Computed values

Ge₃Si₁₂P (P1, No. 1), well-separated dopants
functional: PET-MAD-S 1.6 (machine-learned potential)
pair interaction energy E_int (negative values indicate attraction): 0.197 eV

hcp iron (P6₃/mmc, No. 194), (101̄0) face, 12.8-Å-thick slab
functional: DFT (PBE)
remark: doubtful
surface energy γ: 3.28 J/m^2
experimental value: Fe (Im-3m): mean surface energy 2 J/m²

ordered In₀.₄Ga₀.₆As (Cm, No. 8)
functional: r2SCAN meta-GGA
directionally averaged hole effective mass (harmonic mean): 0.074 m0

zircon-type yttrium orthovanadate, (110) face, 10.1-Å-thick slab
functional: RPBE
remark: doubtful: it includes the strain energy of another functional's geometry
surface energy γ: 0.50 J/m^2

HfSnO4 (P21/m)
functional: DFT-LDA
mean interatomic distance between tin and its 7 nearest neighbouring atoms: 2.137 Å

ordered W₀.₅Mo₀.₅Si₂ (C2/m, No. 12)
functional: r2SCAN meta-GGA
formation energy: -0.39 eV atom⁻¹

ordered Al₀.₇₅In₀.₂₅ (Pm3̄m, No. 221)
functional: DFT (PBEsol)
N(E) within ~0.4 eV of EF: 0.441 states/eV per atom
free-carrier plasma energy averaged over all directions: 11.94 eV
direction-averaged ρλ: 5.567 10⁻¹⁶ Ω m²
mixing energy relative to Al and In in the Fm3̄m structure: 129.3 meV per atom

Mo₃CrN₄ (P3̄m1, No. 164)
functional: DFT (PBEsol)
remark: doubtful
N(E) within ~0.4 eV of EF: 0.526 states/eV per atom

GeSi₅ (Cmc2₁, No. 36)
functional: r2SCAN meta-GGA
a: 3.855 Å
unit-cell parameter b: 10.77 Å
cell length c: 12.73 Å

Ga₂AlP₃ (P3m1, No. 156), Zn atom occupying a Ga lattice site (Zn_Ga) (site 1 of 2), 1 out of 8
functional: r²SCAN+D3(BJ)
remark: doubtful: it includes the strain energy of another functional's geometry
substitutional energy: 1.11 eV

rutile SnO2 (P42/mnm)
functional: HSE06 hybrid DFT
calculated direct gap Eg,dir: 2.403 eV
experimental value: band gap 3.5 eV (approximate)

Y2Lu2O3S3 (Pm)
functional: DFT (PBEsol)
remark: doubtful
directionally averaged hole effective mass (harmonic mean): 0.976 m0

CoPdGe (P4/nmm), (100) surface, 3.6 Å film
functional: DFT (PBEsol)
surface energy γ: 1.73 J/m^2

NaSb (P2₁/c, No. 14), (001) face, 5.6-Å-thick slab
functional: DFT (PBEsol)
IP: 3.40 eV

Ag₂PbO₂ (silver plumbite) (C2/c, No. 15), Mg atom occupying an Ag lattice site (Mg_Ag) (6-fold site), dopant: Mg, 12.5%
functional: DFT (PBE)
calculated largest energy gap near the Fermi level: 1.383 eV
calculated highest occupied to lowest unoccupied eigenvalue gap: 0.000 eV

ordered Sn₀.₁₂₅Si₀.₈₇₅C (R3m, No. 160)
functional: SevenNet-0 (machine-learned potential)
bulk modulus B: 192 GPa